HfTaNbC$_{3}$(010) surface (Imm2, #44), 9.0 Å film
functional: PET-MAD-S 1.6 (machine-learned potential)
surface energy per unit area: 1.61 J/m²

ordered TiGe$_{0.5}$Si$_{1.5}$(001) surface (P2/c, #13), 4.3 Å film
functional: DFT (PBEsol)
surface energy per unit area: 1.92 J/m²

MnFe$_{2}$Co(010) surface (Imm2, #44), 4.0 Å film
functional: DFT (PBE)
surface energy per unit area: 2.32 J/m²

RuSeTe(100) surface (Pmn2$_{1}$, #31), 3.9 Å film
functional: RPBE
remark: doubtful: it includes the strain energy of another functional's geometry
surface energy per unit area: 0.64 J/m²

cobalt aluminide(001) surface (C2/m, #12), 11.6 Å film
functional: DFT (PBEsol)
surface energy per unit area: 2.18 J/m²

Ni$_{2}$AuInBi(11$\bar{2}$0) surface (P3m1, #156), 4.4 Å film
functional: DFT (PBEsol)
surface energy per unit area: 1.05 J/m²

Heusler AuAgZn$_{2}$(110) surface, 6.6 Å film
functional: WC
remark: doubtful: it includes the strain energy of another functional's geometry
surface energy per unit area: 0.96 J/m²

KLaTiO4 (P4/nmm), (100) surface, 3.8 Å film
functional: DFT (PBEsol)
surface energy per unit area: 0.73 J/m²

frohbergite (iron ditelluride), (001)-oriented surface, 9.7 Å film
functional: DFT (PBE)
remark: doubtful
surface energy per unit area: 0.94 J/m²

w-BN (P63mc), (11-20) surface, 7.7 Å film
functional: DFT (PBE)
surface energy per unit area: 2.17 J/m²

Ga$_{2}$AlAsSb$_{2}$(11$\bar{2}$0) surface (P3m1, #156), 6.4 Å film
functional: SCAN
remark: doubtful: it includes the strain energy of another functional's geometry
surface energy per unit area: 0.64 J/m²

TaMoCN(11$\bar{2}$0) surface (P$\bar{6}$m2, #187), 9.0 Å film
functional: r2SCAN meta-GGA
surface energy per unit area: 1.36 J/m²

δ-tungsten mononitride(11$\bar{2}$0) surface (P$\bar{6}$m2, #187), 8.5 Å film
functional: DFT (PBEsol)
surface energy per unit area: 2.02 J/m²

ordered AlP$_{0.4}$As$_{0.6}$(010) surface (Cm, #8), 5.9 Å film
functional: DFT (PBE)
remark: doubtful: it includes the strain energy of another functional's geometry
surface energy per unit area: 0.85 J/m²

PdAl2 (Fm-3m), (111) surface, 6.9 Å film
functional: PET-OMAD-S (machine-learned potential)
surface energy per unit area: 1.14 J/m²

LiSbSe2 (Cm), (010) surface, 11.4 Å film
functional: SevenNet-0 (machine-learned potential)
remark: doubtful
surface energy per unit area: 0.06 J/m²

Nb3B2 (P4/mbm), (100) surface, 12.4 Å film
functional: DFT (PBE)
surface energy per unit area: 3.14 J/m²

SrNi$_{2}$Ge$_{2}$(100) surface (I4/mmm, #139), 4.2 Å film
functional: DFT (PBE)
surface energy per unit area: 0.95 J/m²

Fe$_{3}$PtNi$_{2}$(100) surface (Cmmm, #65), 7.3 Å film
functional: SevenNet-0 (machine-learned potential)
surface energy per unit area: 1.75 J/m²

ZrMoTe$_{8}$(100) surface (P422, #89), 12.9 Å film
functional: DFT (PBEsol)
surface energy per unit area: 0.24 J/m²

ZnSn$_{2}$O$_{5}$(001) surface (Cmcm, #63), 10.3 Å film
functional: DFT (PBEsol)
surface energy per unit area: 1.68 J/m²

ordered Cd$_{0.5}$Hg$_{0.5}$Te(11$\bar{2}$0) surface (R3m, #160), 7.1 Å film
functional: DFT-LDA
surface energy per unit area: 0.39 J/m²

CaF2-type cobalt disilicide(111) surface, 12.3 Å film
functional: RPBE
remark: doubtful: it includes the strain energy of another functional's geometry
surface energy per unit area: 1.34 J/m²

NiCu$_{2}$(010) surface (Immm, #71), 3.5 Å film
functional: EAM (force field)
surface energy per unit area: 2.56 J/m²